Computed values

intact Si-O bond near the SiO$_{2}$/Si interface on the (001) face, 0.5 Å into the Si from interface 1, total charge 0, reaction: Si-O + H2O → Si-OH + H-O | RPBE (remark: one path at one site in one model; not checked against measurements) | energy barrier from the initial state to the transition state: 1.37 eV | activation energy for the reverse reaction, E$_{a}$,r: 0.60 eV | reaction energy (negative = exothermic): 0.77 eV